Calculations on Ir substituting for Ru in Sc4RuZnGa2 (R-3m) (1 in 4) with DFT (LDA) yield a density of states within about 0.4 eV of the Fermi level of 0.503 states/eV per atom. With DFT (r2SCAN), we obtain for a neutral uranium vacancy defect (Vac_U) in U2W (I4/mmm) (cell size N_atoms = 27) a density of states within about 0.4 eV of the Fermi level of 1.923 states/eV per atom. With DFT (PBEsol), we obtain for neutral antisite gallium on the titanium sublattice (Ga_Ti) in TiMo2GaC2 (P63/mmc) (cell size N_atoms = 48) a density of states within about 0.4 eV of the Fermi level of 0.435 states/eV per atom. With DFT (r2SCAN), we obtain for a nickel-for-germanium substitution (Ni_Ge) (site 1 of 2) in Pd2Ge (P31m) (1/9 substitution) a density of states within about 0.4 eV of the Fermi level of 0.363 states/eV per atom, a spin polarisation near the Fermi level of -11.91 %, a net spin moment of the cell of 1.729 μB and a largest spin moment on one atom of 1.230 μB.